DFT results

Calculations on a surface Si atom (bonded to 3 Si, and to B of the adsorbate; 1.2 Å below the adsorbate-free surface's top heavy atom) beside reacted BCl3 (split into BCl2 (on Si) and Cl (on Si)) on bare Si(111), with adatoms and rest atoms (2×2) (coverage 0.65 per nm²) with r2SCAN+rVV10 (remark: the real surface's full reconstruction is left out; other products may be lower) yield a Si-Si bond length (min) of 2.38 angstrom, a largest bonded Si–Si distance of 2.40 angstrom and a Si–B bond length to the adsorbate of 2.01 angstrom.